Q: What does DFT-r2SCAN give for Ti2AlC (P63/mmc) (MAX-phase structure, in shear on (0001) along [1-100], other stresses relaxed)?
A: The lowest phonon frequency (over a small supercell's wavevectors without the translations, negative if imaginary, at 10.5% shear strain) is 0.81 THz.

Q: What does RPBE//rev-vdW-DF2 give for the transfer of one hydrogen atom from HCOOH* to the surface, leaving HCOO*, on Rh(111) initially covered with 1.3 Cp rings/nm² (supercell area of 1.57 nm²) (remark: not checked against measurements)?
A: The reaction energy (each species adsorbed separately) is -0.50 eV.

Task: estimate the DFT-HSE06 result for a silicon dopant on an oxygen site in ZnInGaO4 (R3m, no. 160) (3a site, nearest neighbours 1 Zn + 3 In, d_avg = 2.13 Å) (remark: this charge state isn't settled).
Answer: displacement of the Si atom from the lattice site (charge +6) 2.04 Å

Task: estimate the collision-limit rate theory on CCSD(T)//ωB97X-D3(BJ) result for the gas-phase ligand exchange YCl3 + AlI3 → YCl2I + AlClI2 (remark: not checked against measurements; no saddle was found, and the real rate may be far lower; the pair may be trapped as a complex).
Answer: log10 of an upper bound on the rate constant in cm³ molecule⁻¹ s⁻¹ (100 °C, high-pressure limit) -9.7, log10 of an upper bound on the rate constant in cm³ molecule⁻¹ s⁻¹ (200 °C, high-pressure limit) -9.7, log10 of an upper bound on the rate constant in cm³ molecule⁻¹ s⁻¹ (300 °C, high-pressure limit) -9.6 and log10 of an upper bound on the rate constant in cm³ molecule⁻¹ s⁻¹ (400 °C, high-pressure limit) -9.6

Task: estimate the r²SCAN+rVV10 result for an individual Cr adatom at the Ag(111) B-step with triangular microfacets.
Answer: distance to the nearest Ag atom (at the step's foot) 2.73 Å, Bader charge (at the step's foot) 0.55 e and magnitude of its Hirshfeld spin moment (at the step's foot) 4.58 μB

Task: estimate the DFT-r2SCAN result for Cd migration by the vacancy mechanism in NbN (P-6m2) (on N's site, paired with a vacancy of N) (remark: not checked against measurements; a structure wasn't relaxed in its final electronic state).
Answer: solute-vacancy binding energy (positive if they attract) 0.74 eV

Task: estimate the RPBE on rescaled rev-vdW-DF2 geometries result for boron outdiffusion at the iridium (100) surface (boron at 1.7 atoms per nm², moving from its lowest energy minimum at depths of 2.15 to 4.3 Å to its lowest at depths up to 2.15 Å) (remark: not checked against measurements; the real surface reconstructs, unlike this one; the saddle leads to a state with a displaced host atom; not the effective barrier, as the route passes a lower minimum that would trap the atom).
Answer: energy of the saddle point relative to the starting site (without zero-point energy) 1.43 eV

Task: estimate the r²SCAN+rVV10 result for a (001)-oriented ferroelectric KNbO3 film (P4mm) sandwiched between short-circuited VN(001) electrodes (16 cation planes thick, ending in NbO2 below and KO above, rock-salt VN strained to fit the film, started as one domain, polarized away from the top interface) (remark: not checked against measurements; carriers spilled into the film in r2SCAN+rVV10, so barriers and fields reflect a pinned band edge, not the interface).
Answer: out-of-plane polarization in the film's middle as a share of the bulk's 98 %